compound	case	theory	remark	⁷¹Ga quadrupole coupling C_Q (eQV_zz/h) [MHz]
InGaZnO4 (amorphous)	Ga atom (bonded to 4 O; to 5 O without the defect; 2.31 Å from the defect) at interstitial H (charge -1; as a hydroxyl; nearest metals Ga at 2.3 Å, Ga at 2.5 Å, Zn at 2.8 Å, In at 2.9 Å and In at 3.0 Å)	LAK on r²SCAN geometries	such values missed their lab check; a learned potential made the glass; it may ionize in a larger cell; metals trap two of the electrons, and in HSE06 such forms are almost never as stable as charge +1; includes a lasting rearrangement of the glass	19.0